Task: estimate the r²SCAN+rVV10 result for the band of the Si-O stretch of OH bonded to Si (mixed with the bend of OH bonded to Si; motion of the slab's own bonds; 8 modes per cell) at the reacting site before the step O-H* + SiPh(OMe)3 → O-SiPh(OMe)2* + MeOH on α-cristobalite SiO2(101) with a single-silanol density of 4.9 nm⁻² (1.6 nm² cell) (remark: such values missed their lab check in r2SCAN+rVV10).
Answer: harmonic wavenumber of the lowest mode in the band 890 cm-1, harmonic frequency ω of the band's highest-frequency mode 957 cm-1, band position in the harmonic approximation with the electric vector perpendicular to the surface 926 cm-1 and ω_harm (E ∥ surface) 914 cm-1